T′-phase CuLa2O4; DFT (PBEsol) (remark: doubtful); density of states within about 0.2 eV of the Fermi level 0.126 states/eV per atom
HgZn2Mg3O6 in #5, nitrogen dopant on an oxygen site (N_O) (site 2 of 3), substituted fraction x = 1/18; PBE+D3; net spin moment of the cell 1 μB; largest spin moment on one atom 0.692 μB
Ga2Te5 in #87, neutral tellurium monovacancy (V_Te) (3-fold site), 28-atom simulation cell; r2SCAN meta-GGA; mean outward shift of the defect site's first shell of neighbours -0.331 Å; largest shift of a host atom 0.422 Å
W3GeSi5 in Fmm2, (010) surface, 13.7 Å film; MACE-MPA-0 (machine-learned potential); surface energy 2.0 J/m²
SnGeSi in #12, (001) facet, H-terminated 5.3 Å slab; DFT (PBEsol); calculated band gap 1.3 eV
BiSbSe2Te, chlorine dopant on a selenium site (Cl_Se) (next to 1 Bi and 2 Sb) in a sheet, substituted fraction x = 1/8; DFT (PBEsol) (remark: doubtful); work function 4.6 eV
NbZrHfN3 in #44, (010) facet, 6.8 Å thin film; DFT (PBE); mean distance to the nearest neighbour 2.181 Å; distance between the film's outermost nuclei 4.760 Å; shortest distance between two atoms 2.033 Å
Fe6AlAsN2 in I-42m, (100) surface, 10.4 Å film; DFT (PBE); density of states within about 0.2 eV of the Fermi level 0.869 states/eV per atom; spin polarisation near the Fermi level -21.14 %; largest spin moment on one atom 1.825 μB
Sb2S3 in P-3m1, sheet, 1 layer; rev-vdW-DF2; ionization potential 6.0 eV
In4As3N in Pm-3m; TPSS (remark: doubtful: it includes the strain energy of another functional's geometry); energy of mixing from InN and InAs in the Fm-3m structure 272.5 meV/atom
GaInS2 in #160, nanosheet, 2-layer-thick film; HSE06@PBE (remark: doubtful); ionization potential 6.2 eV
Hg5Se2Te3 in #160, (11-20) facet, 9.2 Å thin film; DFT (PBE); surface energy 0.1 J/m²
Ba2N in #166, (10-11) facet, 16.8 Å thin film; AM05; density of states within about 0.2 eV of the Fermi level 0.470 states/eV per atom
Sc2Ge2S5 in #164; HSE03; calculated smallest direct gap 1.238 eV
SnGeSi2O8 in #65, bismuth dopant on a germanium site (Bi_Ge), substituted fraction x = 1/4; PW91 (remark: doubtful: it includes the strain energy of another functional's geometry); substitution energy 4.4 eV
CoTa2 in #140, (101) facet, 7.7 Å thin film; PET-OMat-S (machine-learned potential); surface energy 2.6 J/m²